Computed values

Q: What does r2SCAN give for the (110) surface of MnPdAl2 (P4/mmm) (4.0 Å film)?
A: The work function is 4.58 eV.

Q: What does r2SCAN give for the (110) surface of RuIr4Co3 (P4/mmm) (7.5 Å film) (remark: doubtful)?
A: The work function is 5.02 eV.